Simulation summary

## AlBiO3 (Pcca)
HSE06 results
calculated minimum vertical gap between the valence and conduction bands: 3.54 eV

## B2O7Po2 (C2/m)
PBEsol results
calculated minimum vertical gap between the valence and conduction bands: 1.67 eV

## Ag2RuNbO6 (C2)
r2SCAN results
calculated minimum vertical gap between the valence and conduction bands: 0.46 eV

## BaBeGeO4 (P31c)
HSE06 results
calculated minimum vertical gap between the valence and conduction bands: 5.73 eV

## K2MgMo3O8 (R3m)
r2SCAN results
calculated minimum vertical gap between the valence and conduction bands: 1.17 eV

## HLi5O12W3 (P-1)
HSE06 results
calculated minimum vertical gap between the valence and conduction bands: 6.06 eV
calculated band gap with SOC: 6.02 eV

## BeCdGe2P4 (I-4)
HSE06 results
calculated minimum vertical gap between the valence and conduction bands: 2.01 eV
calculated band gap with SOC: 1.68 eV
crystal density: 4.08 g/cm³
energy relative to competing phases: 46 meV per atom

## Ba7Cl2F12 (P-6)
r2SCAN results
calculated minimum vertical gap between the valence and conduction bands: 6.71 eV

## Ho2O7Pb2 pyrochlore
HSE06 results
remark: 4f levels left out
calculated minimum vertical gap between the valence and conduction bands: 2.27 eV
calculated band gap with SOC: 2.24 eV

## Cu6HfO8 (Fm-3m)
r2SCAN+U results
calculated minimum vertical gap between the valence and conduction bands: 1.27 eV

## CsCuThTe3 (Cmcm)
HSE06 results
calculated minimum vertical gap between the valence and conduction bands: 1.84 eV
calculated band gap with SOC: 1.60 eV

## HoLi2Te4Y (P-3m1)
HSE06 results
remark: 4f levels left out
calculated minimum vertical gap between the valence and conduction bands: 2.44 eV
calculated band gap with SOC: 1.23 eV

## Be3TaN3 (P-6m2)
r2SCANh results
calculated minimum vertical gap between the valence and conduction bands: 2.49 eV
calculated band gap with SOC: 2.09 eV
crystal density: 7.56 g/cm³
energy relative to competing phases: 38 meV per atom

## As4Ga3LiZn (P-42m)
HSE06 results
calculated minimum vertical gap between the valence and conduction bands: 1.09 eV
calculated band gap with SOC: 1.00 eV

## Be17Ca12O29 (F-43m)
HSE06 results
calculated minimum vertical gap between the valence and conduction bands: 5.06 eV

## AlN
HSE06 results
calculated minimum vertical gap between the valence and conduction bands: 5.60 eV
experiment: band gap 6.2 eV (2H, 300 K)

## ScAuPb (F-43m)
r2SCANh results
calculated minimum vertical gap between the valence and conduction bands: 0.72 eV
crystal density: 10.59 g/cm³
energy relative to competing phases: -63 meV per atom

## Cd2Hg2MgSe5 (I-4m2)
HSE06 results
calculated minimum vertical gap between the valence and conduction bands: 0.97 eV

## HfO7V2 (Pa-3)
r2SCAN results
calculated minimum vertical gap between the valence and conduction bands: 3.08 eV

## AgGa2NaO4 (Pc)
HSE06 results
calculated minimum vertical gap between the valence and conduction bands: 2.96 eV
calculated band gap with SOC: 2.57 eV
crystal density: 5.13 g/cm³
energy relative to competing phases: 19 meV per atom

## HgMoTe2 (P-6m2)
HSE06 results
calculated minimum vertical gap between the valence and conduction bands: 1.56 eV
calculated band gap with SOC: 1.22 eV

## Zn2Mn3O8 (P63mc)
HSE06 results
calculated minimum vertical gap between the valence and conduction bands: 3.21 eV
crystal density: 5.32 g/cm³
energy relative to competing phases: 16 meV per atom
experiment: Zn2Mn3O8 (ordered spinel): density 5.06 g/cm³ (X-ray density)

## BLaO3 (R-3c)
HSE06 results
calculated minimum vertical gap between the valence and conduction bands: 6.31 eV

## CrMgO4V (Imma)
HSE06 results
calculated minimum vertical gap between the valence and conduction bands: 3.00 eV